DFT results

We ran r2SCAN+rVV10 on NH<sub>2</sub> adsorbed on the clean La<sub>2</sub>O<sub>3</sub>(0001) surface of the hexagonal phase (associative (non-dissociative) adsorption at 0.83 nm⁻²) and found that its length of the shortest adsorbate-to-surface N-La bond is 2.62 Å and its largest change in N–H bond distance upon adsorption is -0.005 Å.